Simulation summary

* Pb₄SSe₂Te(110) surface (No. 123), 9.2 Å film: DFT-PBEsol surface energy σ 0.2 J/m2
* SnTi₃C(100) surface (No. 127), 8.9 Å film: DFT (LDA) (remark: doubtful: it includes the strain energy of another functional's geometry) surface energy σ 2.3 J/m2
* Ga₂Ir₂La(100) surface (No. 129), 6.4 Å film: DFT-PBEsol surface energy σ 1.5 J/m2
* In5Sn (R32), (10-10) surface, 8.2 Å film: DFT-HSE06 (remark: doubtful: it includes the strain energy of another functional's geometry) surface energy σ 0.4 J/m2
* WLiRbO₄(100) surface (No. 82), 5.8 Å film: r2SCAN+D3(BJ) surface energy σ 0.4 J/m2
* PtPd6Au2 (C2/m), (100) surface, 16.7 Å film: DFT (LDA) (remark: doubtful: it includes the strain energy of another functional's geometry) surface energy σ 2.2 J/m2
* AlAg₂BO₄(100) surface (No. 82), 4.8 Å film: optPBE-vdW (remark: doubtful: it includes the strain energy of another functional's geometry) surface energy σ 1.3 J/m2
* MgCs₂I₄(100) surface (No. 139), 14.5 Å film: DFT-r2SCAN surface energy σ 0.1 J/m2
* CdBe₂Se₃(010) surface (No. 43), 17.4 Å film: PET-OMAD-S+D3(BJ) (machine-learned potential) surface energy σ 0.7 J/m2
* MgBe2N2 (P-3m1), (10-11) surface, 9.1 Å film: DFT-HSE06 surface energy σ 1.2 J/m2
* RuTi₄(112̄0) surface (No. 166), 6.6 Å film: vdW-DF-cx (remark: doubtful: it includes the strain energy of another functional's geometry) surface energy σ 2.4 J/m2
* Fr₃OI(101̄0) surface (No. 194), 21.1 Å film: TM (remark: doubtful: it includes the strain energy of another functional's geometry) surface energy σ 0.1 J/m2
* Heusler AlPd₂Sc(110) surface, 8.9 Å film: mBEEF (remark: doubtful: it includes the strain energy of another functional's geometry) surface energy σ 1.3 J/m2
* AuCuF6 (P21/c), (010) surface, 13.8 Å film: DFT (LDA) (remark: doubtful: it includes the strain energy of another functional's geometry) surface energy σ 0.9 J/m2
* TaCuRb₂Se₄(010) surface (No. 70), 17.3 Å film: PET-OMat-S+D3(BJ) (machine-learned potential) surface energy σ 0.4 J/m2
* Al₃InP₂Sb₂(112̄0) surface (No. 156), 8.3 Å film: SevenNet-l3i5 (machine-learned potential) surface energy σ 0.5 J/m2